{"formula": "Ta3W2Mo", "sg": "P4/mmm, No. 123", "case": "(110)-oriented surface, 4.5 Å thick", "xc": "SCAN+rVV10", "remark": "doubtful: it includes the strain energy of another functional's geometry", "surface energy γ [J m⁻²]": 3.23}
{"formula": "Ba2PN3", "sg": "P-1", "xc": "MACE-MPA-0+D3(BJ) (machine-learned potential)", "bulk elastic modulus [GPa]": 77}
{"formula": "Nb2GaC MAX phase", "sg": "P63/mmc, No. 194", "case": "Mg substituting for Ga, 1 out of 8", "xc": "PBEsol", "average DOS within approximately ±0.4 eV of the Fermi level [states/eV per atom]": 0.395}
{"formula": "TaSi2C3", "sg": "Cmc21, No. 36", "case": "(110)-oriented surface, 14.7 Å thick", "xc": "r2SCAN+SOC", "surface energy γ [J m⁻²]": 2.49}
{"formula": "TaRuRh2", "sg": "P4/mmm, No. 123", "case": "neutral H interstitial defect, 32 atoms/cell", "xc": "r²SCAN", "largest host-atom relaxation distance [Å]": 0.021}
{"formula": "HfWNbC3", "sg": "P3m1, No. 156", "case": "N substituting for C (next to 3 Hf and 3 W), 3.7% N substitution", "xc": "r²SCAN", "average DOS within approximately ±0.4 eV of the Fermi level [states/eV per atom]": 0.328}
{"formula": "CuGaSn2O6", "sg": "R3, No. 146", "xc": "r²SCAN", "average DOS within approximately ±0.4 eV of the Fermi level [states/eV per atom]": 0.601}
{"formula": "GdTl9Te6", "sg": "I4/m, No. 87", "case": "Hg substituting for Tl (9-fold site), 1 out of 18", "xc": "PBEsol", "remark": "doubtful", "total magnetic moment per cell [μ_B]": 13.78, "highest spin moment of any atom [μ_B]": 6.922}